At the r²SCAN+rVV10 level, CuZnP in F-43m, no. 216 (non-spin-polarized) shows a B_0 of 110 GPa.

According to r²SCAN+rVV10, Hf2SnW2Se10 in P312, no. 149 (non-spin-polarized) has an average volume per atom of 24.6 Å3/atom.